Computed values

Q: What does HSE06 hybrid DFT give for W₂OF₈ (C2/m) (ε_biax = +1.2% in the (001) plane)?
A: The calculated band gap is 1.08 eV.

Task: estimate the DFT-LDA result for rhombohedral Bi (R3̄m) (-1.5% uniaxial strain parallel to [11̄00]).
Answer: lowest optical phonon at the zone centre (negative if imaginary) 62.98 cm⁻¹

Task: estimate the PET-OMat-S+D3(BJ) (machine-learned potential) result for RbKAu₂C₄ (I4/mmm).
Answer: highest zone-centre vibration of the computed cell 1988 cm⁻¹ and energy of mixing from KAuC2 and RbAuC2 in the P4/mmm structure 5.111 meV/atom

Task: estimate the SevenNet-l3i5 (machine-learned potential) result for Pb₂ZnS₃ (C2/m) (remark: without LO-TO splitting).
Answer: top optical phonon 327 cm-1

Task: estimate the DFT (PBEsol) result for CuAl₂Se₃I (Cm) (pressure: 4 GPa) (remark: doubtful).
Answer: mean electronic relative permittivity 7.178 and long-wavelength refractive index (mean over directions) 2.679

Task: estimate the DD-r²SCANH+SOC result for HgSbO2F (P21/m).
Answer: calculated smallest direct gap 2.646 eV

Q: What does r2SCAN meta-GGA give for Li₃PSe₄ (I4̄2m)?
A: The energy of formation is -0.89 eV/atom.

Task: estimate the mTASK result for Na₂LaBiTe₄ (P2/m).
Answer: mean electron mass 0.32 m_e

Q: What does r2SCAN meta-GGA give for MoNi2Ru (P4/mmm)?
A: The calculated band gap is 0.00 eV.

Task: estimate the r2SCAN meta-GGA result for Mn₂FeGe (F4̄3m) (remark: doubtful).
Answer: bulk modulus 138 GPa

Task: estimate the r2SCAN meta-GGA result for GaAlTe3 (R32).
Answer: density 5.794 g/cm³, mean distance to the nearest neighbour 2.773 Å, lattice constant a 7.052 Å, lattice constant c 19.14 Å and mean distance from the Te site to its 4 nearest neighbours 2.823 Å

Q: What does PBEsol+DMFT give for TaPd₂P₂ (P3̄m1)?
A: The largest lasting moment of a d shell in the paramagnet is 0.012 μB, the largest instantaneous moment of a d shell is 0.786 μB and the mass enhancement of the quasiparticles is 1.020.

Q: What does DFT (PBEsol) give for YPdP (F-43m) (remark: doubtful)?
A: The mean electronic relative permittivity is 16.22, the mean lattice thermal conductivity at 300 K is 4.663 W/(m K), the mean lattice thermal conductivity at 300 K with a single isotope of each element is 4.695 W/(m K) and the long-wavelength refractive index (mean over directions) is 4.027.

Task: estimate the r2SCAN meta-GGA result for Pb2Zn3STe4 (R3m).
Answer: density 5.881 g/cm³, mean distance to the nearest neighbour 2.671 Å, lattice constant a 4.255 Å, lattice constant c 62.29 Å and mean distance from the Pb site to its 4 nearest neighbours 3.156 Å

Task: estimate the MACE-MPA-0 (machine-learned potential) result for Ca2BiNbO6 (R-3).
Answer: energy of formation -2.59 eV/atom

Task: estimate the r2SCAN meta-GGA result for LiHSe (Cc) (-0.8% uniaxial strain parallel to [001]).
Answer: calculated smallest direct gap 3.247 eV

Q: What does r²SCAN+D3(BJ) give for In₃Al₂P₃Sb₂ (R3m) (shear strain of +2.25% between the [112̄0] and [0001] directions) (remark: doubtful: so small a gap may close between the k-points)?
A: The calculated band gap is 0.02 eV.

Q: What does PET-OMAD-S (machine-learned potential) give for LaPt₃Ga₄ (P4/mmm)?
A: The volume is 18.6 Å³/atom.

Q: What does HSE06 hybrid DFT give for Cd₂SeTe (P4̄m2) (-0.75% uniaxial strain parallel to [001])?
A: The volume is 32.0 Å³/atom.

Task: estimate the DFT (PBEsol) result for BaRhCu₂ (R3̄m) (remark: without LO-TO splitting).
Answer: top optical phonon 233 cm-1

Task: estimate the DFT (PBEsol) result for ErSF (P4/nmm) (remark: not the ground state).
Answer: net moment 0.98 μB/atom

Q: What does DFT (PBEsol) give for Sc₄PSe₃ (Pm3̄m) (ε_biax = -1% in the (111) plane)?
A: The lowest optical phonon at the zone centre (negative if imaginary) is 71.60 cm⁻¹.

Task: estimate the r2SCAN meta-GGA result for TaZr2 (I4/mmm).
Answer: volume 21.9 Å³/atom

Q: What does GAM give for Cd2Mg3ZnS6 (Cm)?
A: The volume is 23.8 Å³/atom.